We ran DFT-LDA on SiC3O8 [C2] and found that its effective mass of electrons is 1.67 mₑ. We ran GLLB-SC on the indium gallium aluminum sulfide In2GaAlS6 [P-6m2] and found that its effective mass of electrons is 0.18 mₑ.